Calculated properties

V$_2$MnRu [#123], same cell size and shape as V$_2$MnCo; DFT (PBEsol); average DOS within approximately ±0.2 eV of the Fermi level 0.716 states/eV per atom; average electron speed at the Fermi level 3.348 10⁵ m/s
CaSrZr2O6 [Amm2]; DFT (PBE) (remark: doubtful); hole eff. mass (directional harmonic avg.) 1.711 m_e